PBE gives a (11-20) slab of Mg3SSeTe (#156) (thickness t = 6.4 Å) an EA of 3.3 eV.
r2SCAN+D3(BJ) predicts that As substituting for S (next to 1 Mo and 2 Ta) in TaMoS4 (Pmmn) (1 in 16) has a density of states within about 0.4 eV of the Fermi energy of 0.443 states/eV per atom.